{"compound": "anatase (TiO2)", "system": "vanadium at the Ti position, charge -1, spin 1, about C2v symmetry, nucleus: Ti with 6 O at 1.93 to 2.01 Å, 3.0 Å from the atom with the most spin, mean of 2 alike", "method": "DD-PBE0 on HSE06 geometries", "remark": "hardly checked against measurements for such a metal", "isotropic hyperfine parameter a for ⁴⁷Ti [MHz]": -2.09, "A_dip(⁴⁷Ti) (A∥ = A_iso + 2A_dip) [MHz]": -0.13}